Calculated properties

Task: estimate the r2SCAN result for Sr7Ag24BeF48 (P1).
Answer: calculated density 5.69 g cm⁻³, energy above the lowest-energy combination of other phases 53 meV per atom and atomization energy per atom 3.66 eV/atom

Task: estimate the r2SCAN result for Co5Rh6Ge (P-3m1).
Answer: calculated density 10.65 g cm⁻³, energy above the lowest-energy combination of other phases 148 meV per atom, atomization energy per atom 5.00 eV/atom and N(EF) 0.98 per eV per atom

Q: What does r²SCAN+rVV10 give for CsScSeS (R3m)?
A: The calculated density is 4.43 g cm⁻³, the energy above the lowest-energy combination of other phases is 9 meV per atom and the atomization energy per atom is 4.62 eV/atom.

Task: estimate the r2SCAN result for Cu11As (P-3m1).
Answer: calculated density 9.04 g cm⁻³, energy above the lowest-energy combination of other phases 28 meV per atom, atomization energy per atom 3.78 eV/atom and N(EF) 0.33 per eV per atom

Q: What does r2SCAN give for Bi12GaO20 (I23)?
A: The calculated density is 9.27 g cm⁻³, the energy above the lowest-energy combination of other phases is 23 meV per atom, the atomization energy per atom is 3.95 eV/atom and the N(EF) is 0.38 per eV per atom.

Task: estimate the r²SCAN+rVV10 result for RaHfTe3 (Pnma).
Answer: calculated density 7.46 g cm⁻³, energy above the lowest-energy combination of other phases 47 meV per atom and atomization energy per atom 4.51 eV/atom

Q: What does HSE06+D3 give for Cu2S (P63/mmc)?
A: The calculated density is 6.20 g cm⁻³ and the energy above the lowest-energy combination of other phases is 112 meV per atom.
Experimentally, it has a density of 5.6 g/cm³ (hexagonal chalcocite, pycnometric).

Q: What does r²SCAN+rVV10 give for NaSr2Zr2Zn8 (R3m)?
A: The calculated density is 5.11 g cm⁻³, the energy above the lowest-energy combination of other phases is 51 meV per atom, the atomization energy per atom is 2.60 eV/atom and the N(EF) is 0.40 per eV per atom.

Task: estimate the r2SCAN result for Pd5GeTe2 (I4/mmm).
Answer: calculated density 9.38 g cm⁻³, energy above the lowest-energy combination of other phases 224 meV per atom, atomization energy per atom 3.83 eV/atom and N(EF) 0.49 per eV per atom

Task: estimate the r2SCAN result for Ca2Al6O11 (Pnnm).
Answer: calculated density 3.23 g cm⁻³, energy above the lowest-energy combination of other phases 18 meV per atom and atomization energy per atom 6.30 eV/atom

Q: What does r²SCAN+rVV10 give for Li2Pb2TeSe2 (R-3m)?
A: The calculated density is 6.52 g cm⁻³, the energy above the lowest-energy combination of other phases is 35 meV per atom and the atomization energy per atom is 3.38 eV/atom.

Task: estimate the r2SCAN result for LaTiSbO6 (P312).
Answer: calculated density 5.48 g cm⁻³, energy above the lowest-energy combination of other phases 8 meV per atom and atomization energy per atom 5.98 eV/atom

Q: What does r²SCAN+U+rVV10 give for Cu2WO4 (P-1)?
A: The calculated density is 7.31 g cm⁻³ and the energy above the lowest-energy combination of other phases is 65 meV per atom.

Task: estimate the r2SCAN result for Ti4Ta2O13 (P2/m).
Answer: calculated density 5.24 g cm⁻³ and atomization energy per atom 6.99 eV/atom

Task: estimate the r2SCAN result for Ni8Cu3Ga4Sn2Ge2 (P1).
Answer: calculated density 8.39 g cm⁻³, energy above the lowest-energy combination of other phases 41 meV per atom, atomization energy per atom 4.15 eV/atom and N(EF) 0.49 per eV per atom

Task: estimate the LDA result for fergusonite yttrium niobate (C2/c).
Answer: calculated density 5.80 g cm⁻³
In the lab, it shows a density of 5.52 g/cm³.

Task: estimate the r²SCAN+rVV10 result for La3Be2B4 (P-3m1).
Answer: calculated density 5.74 g cm⁻³, energy above the lowest-energy combination of other phases 341 meV per atom, atomization energy per atom 5.12 eV/atom and N(EF) 0.66 per eV per atom

Q: What does r²SCAN+rVV10 give for Mg10(CN2)9Br2 (P-3m1)?
A: The calculated density is 2.74 g cm⁻³, the energy above the lowest-energy combination of other phases is 32 meV per atom and the atomization energy per atom is 5.37 eV/atom.

Task: estimate the r2SCAN result for Zn4WN4Te (I-4).
Answer: calculated density 7.25 g cm⁻³, energy above the lowest-energy combination of other phases 170 meV per atom and atomization energy per atom 3.81 eV/atom

Task: estimate the r2SCAN result for TiNb2Si6 (C222).
Answer: calculated density 5.16 g cm⁻³, energy above the lowest-energy combination of other phases 0 meV per atom, atomization energy per atom 5.60 eV/atom and N(EF) 0.23 per eV per atom

Task: estimate the HSE06 result for WPN (P-6m2).
Answer: calculated density 10.42 g cm⁻³ and energy above the lowest-energy combination of other phases 81 meV per atom

Q: What does r²SCAN+D4 give for bayerite aluminium hydroxide (P2_1/c)?
A: The calculated density is 2.58 g cm⁻³ and the energy above the lowest-energy combination of other phases is 13 meV per atom.
Experiment gives Al(OH)3 (phase not stated) a density of 2.45 g/cm³.

Task: estimate the r²SCAN+U result for Ni18ThO20 (P4/nmm).
Answer: calculated density 7.14 g cm⁻³ and energy above the lowest-energy combination of other phases 32 meV per atom

Q: What does r2SCAN give for Nb13N16 (Pm-3n)?
A: The calculated density is 7.31 g cm⁻³, the energy above the lowest-energy combination of other phases is 57 meV per atom, the atomization energy per atom is 6.74 eV/atom and the N(EF) is 0.24 per eV per atom.

Task: estimate the r2SCAN result for CuMo2SbO8 (C2/c).
Answer: calculated density 5.73 g cm⁻³, energy above the lowest-energy combination of other phases 3 meV per atom and atomization energy per atom 5.13 eV/atom

Task: estimate the r²SCAN+rVV10 result for In2Ga3O6(AsO4) (P-3).
Answer: calculated density 6.11 g cm⁻³, energy above the lowest-energy combination of other phases 124 meV per atom and atomization energy per atom 4.68 eV/atom

Task: estimate the r2SCAN result for GdHf3Ti8O23Cl (P1).
Answer: calculated density 5.62 g cm⁻³, energy above the lowest-energy combination of other phases 71 meV per atom and atomization energy per atom 6.91 eV/atom

Task: estimate the r2SCAN result for fluor-topaz (Al2SiO4F2).
Answer: calculated density 3.56 g cm⁻³, energy above the lowest-energy combination of other phases -45 meV per atom and atomization energy per atom 6.20 eV/atom
When Al2SiO4F2 (Pnma) is measured, the density is 3.53 g/cm³ (topaz, single crystal, 298 K, natural gem).

Task: estimate the r2SCAN result for Ir4B3 (Immm).
Answer: calculated density 16.18 g cm⁻³, energy above the lowest-energy combination of other phases 269 meV per atom, atomization energy per atom 6.71 eV/atom and N(EF) 0.46 per eV per atom

Task: estimate the r2SCAN result for Ni8Rh4SnSb8Te7 (P3m1) (no spin).
Answer: calculated density 8.13 g cm⁻³, atomization energy per atom 3.82 eV/atom and N(EF) 0.379 per eV per atom

Q: What does r2SCAN give for HfNbSi2SbS (P4/nmm)?
A: The calculated density is 7.62 g cm⁻³, the energy above the lowest-energy combination of other phases is 23 meV per atom, the atomization energy per atom is 5.44 eV/atom and the N(EF) is 0.15 per eV per atom.

Q: What does r²SCAN+rVV10 give for rock-salt MnTe (Fm-3m)?
A: The calculated density is 6.21 g cm⁻³, the energy above the lowest-energy combination of other phases is 57 meV per atom and the atomization energy per atom is 3.48 eV/atom.
When MnTe (P63/mmc) is measured, the cohesive energy is 585 kJ/mol (heats of formation). When MnTe (α, NiAs type, P63/mmc) is measured, the density is 6.062 g/cm³ (298 K, X-ray unit cell volume).